| Crystal | Symmetry | Functional | 400–700 nm absorption cross section per volume of a sphere in water in the small-particle limit [μm²/μm³] | 700–1350 nm absorption cross section per volume of a sphere in water in the small-particle limit [μm²/μm³] |
|---|---|---|---|---|
| Nb3As | P42/n | r2SCAN | 12 | 4.0 |
| tetragonal Cu$_2$GeTe$_4$ | I$\bar{4}$2m | r2SCAN+rVV10 | 17 | 17 |
| rhombohedral CaTaAs$_2$ | R$\bar{3}$m | r2SCAN | 15 | 6.6 |
| rhombohedral MgRh$_4$Zn$_2$Sn | R$\bar{3}$m | r2SCAN | 19 | 7.1 |
| Zr2Mo3Si4 | P21/c | r2SCAN | 15 | 5.0 |
| tetragonal Y$_2$TiRh$_4$P$_3$ | P$\bar{4}$m2 | r2SCAN | 11 | 5.1 |
| NbVGaC | P63mc | r2SCAN | 10 | 5.8 |
| rhombohedral La$_2$SI$_2$ | R$\bar{3}$m | r2SCAN+rVV10 | 16 | 20 |
| MnPd4Au4 | I4/mmm | r2SCAN | 18 | 5.6 |
| Mg5Pd6As | Cmmm | r2SCAN | 27 | 4.8 |
| Rh5IrS8 | F-43m | r2SCAN | 16 | 9.6 |
| orthorhombic Cu$_2$PdGe | Fmmm | r2SCAN | 23 | 3.9 |
| cubic manganese gallium nitride (Mn$_3$GaN) | Pm$\bar{3}$m | r2SCAN | 16 | 7.8 |
| orthorhombic La$_2$RhPtZn$_4$ | Amm2 | r2SCAN | 15 | 6.3 |
| orthorhombic La$_2$MgBi$_5$ | Cmmm | r2SCAN+rVV10 | 15 | 4.7 |
| Ti5Fe6Al | Immm | r2SCAN | 6.5 | 1.9 |
| cubic NbFeNiAl | F$\bar{4}$3m | r2SCAN | 8.1 | 2.8 |
| tetragonal NiZnSi | P4/nmm | r2SCAN | 20 | 6.3 |
| tetragonal RuPtAg | P4/nmm | r2SCAN | 9.7 | 2.4 |
| orthorhombic SrPdSn$_2$ | Cmcm | r2SCAN | 22 | 9.2 |
| monoclinic Sr$_2$Pt$_2$Al | C2/c | r2SCAN | 26 | 4.7 |
| hexagonal Zr$_3$Pt$_2$CuAl$_3$ | P$\bar{6}$2m | r2SCAN | 15 | 3.7 |
| monoclinic SrPd$_7$Sn$_2$P$_2$ | C2/m | r2SCAN | 22 | 7.2 |
| orthorhombic Zn$_3$Al$_2$ | Fddd | r2SCAN | 3.7 | 2.6 |
| CaIrAl6 | P4/mmm | r2SCAN | 18 | 6.1 |
| monoclinic Ti$_2$Rh$_3$Zn$_2$ | C2/m | r2SCAN | 9.1 | 4.2 |
| Sr3Cu9Si2 | Immm | r2SCAN | 27 | 5.6 |
| Cu3Zn13 | Amm2 | r2SCAN | 7.3 | 4.9 |
| tetragonal Ti$_2$PdZn | I4/mmm | r2SCAN | 18 | 6.4 |
| Y₂AuTe (yttrium gold telluride) | Cmcm | r2SCAN+rVV10 | 23 | 9.6 |
| orthorhombic ordered SrGa$_{0.75}$Al$_{0.25}$ | Pmm2 | r2SCAN | 23 | 8.1 |
| Y2TiPt3Al4 | P-4m2 | r2SCAN | 23 | 5.3 |